DFT results

| Crystal | Symmetry | System | Method | Electron affinity (EA) [eV] |
|---|---|---|---|---|
| phenacite-type Ge₃N₄ | - | (0001) face, 6.2 Å film | WC | 4.85 |
| ordered Al₀.₅Ga₀.₅P₀.₅As₀.₅ | Pmc2₁, no. 26 | (010) face, 6.8 Å film | PBEsol+D3 | 4.04 |
| Al2PAs | R3m | (11-20) surface, 7.9 Å film | LDA | 4.58 |
| Y2ScAlN4 | R3m | (11-20) surface, 6.5 Å film | LDA | 2.04 |
| HfO₄Si | F4̄3m, no. 216 | (110) face, 5.8 Å film | PBEsol | 3.18 |
| ordered In₀.₅Al₀.₅P | Cm, no. 8 | (010) face, 4.0 Å film | PBEsol | 3.75 |
| Li2GeWO6 | R-3 | (11-20) surface, 10.1 Å film | PBE | 4.39 |
| Sr2ZrTiO6 | I4/m | (100) surface, 5.6 Å film | r2SCAN | 1.59 |